an O vacancy with added S near the interface of amorphous SiO2 on amorphous InGaZnO4 (model 2), 6.6 Å into the amorphous InGaZnO4 from interface 1
functional: HISS
remark: one site in one model; a nearby site is lower; a lower state of another sort isn't counted; a lower structure may be missing; not checked against measurements
detachment energy of sulfur as a free atom, with the charge state staying at +2: 3.84 eV
sulfur binding energy (positive when bound, relative to the free atom) for E$_{F}$ at the top of the valence band of amorphous InGaZnO$_{4}$: 3.84 eV
S binding energy with E$_{F}$ at midgap of a-InGaZnO$_{4}$ (free-atom reference, positive = bound): 3.84 eV

V_O–S complex near the a-Al$_{2}$O$_{3}$/a-InGaZnO$_{4}$ interface, distance from interface 1 into the amorphous Al$_{2}$O$_{3}$: 0.6 Å
functional: DFT-HSE06
remark: one site in one model; a lower structure may be missing; includes a wider rearrangement of the stack; its depth differs with its charge; not checked against measurements
sulfur binding energy (positive when bound, relative to the free atom) for E$_{F}$ at the top of the valence band of amorphous InGaZnO$_{4}$: 4.38 eV
S binding energy with E$_{F}$ at midgap of a-InGaZnO$_{4}$ (free-atom reference, positive = bound): 1.76 eV